Calculations on a Li atom occupying a Cu lattice site in orthorhombic SrCu2O3 (space group Cmmm) (sublattice concentration 1/12) with hybrid DFT (HSE06) yield a density of states within about 0.4 eV of the Fermi level of 0.199 states/eV per atom.